* adsorbate-free m-HfO₂(1̄11), ligand transfer O* + TaF5 → O-TaF4* + F*, which hands F to a top Hf atom (originally bonded to 6 O), 1.31 nm² supercell: r²SCAN+rVV10 fluorine-hafnium distance in the transition-state geometry, for the bond that forms 2.50 Å, tantalum-oxygen distance in the transition-state geometry, for the bond that forms 2.19 Å, tantalum-fluorine distance in the transition-state geometry, for the bond that breaks 2.01 Å, ν_imag of the transition state (lower bound) 71 cm-1